With PET-OMat-S (machine-learned potential), we obtain for Br4LiMnNa in I-4 a formation energy per atom of -1.4 eV atom⁻¹.
Calculations on a (100) slab of BiTeU in P4/nmm (10.9 Å slab) with PBEsol+D4 (remark: doubtful: it includes the strain energy of another functional's geometry) yield a surface energy σ of 1.1 J/m2.
With r2SCAN, we obtain for Sn substituting for Y in delafossite YCuO2 in R-3m (1 in 7) a lattice parameter a of 3.523 Å, a lattice constant c of 17.11 Å, a mean distance between the dopant and its 6 nearest neighbours of 2.270 Å and a volume change per atom of -0.129 %.
With r2SCAN, we obtain for the neutral V_Al defect (next to 1 As and 3 P) in ordered Ga0.25Al0.75P0.5As0.5 in P3m1 (32-atom supercell) (remark: doubtful: the moment doesn't fit the electron count, so bands are partly filled on this k-mesh) a total magnetic moment per cell of 1.556 μB and a largest local magnetic moment (spin contribution) of 0.290 μB.